Computed values

| Formula | Symmetry | Case | Theory | Calculated energy band gap [eV] |
|---|---|---|---|---|
| RuFe2ZnC | P4/mmm | +3.6% uniaxial strain along [001] | mBEEF | 0.00 |